DFT results

crystal & space group & functional & remark & ΔE_mix vs. Fm-3m PbTe and Fm-3m HgTe [meV atom⁻¹] \\
\hline
cubic Hg₃PbTe₄ & Pm-3m & DFT-LDA & doubtful: the cell and its end members may not have kept one structure & 55.50 \\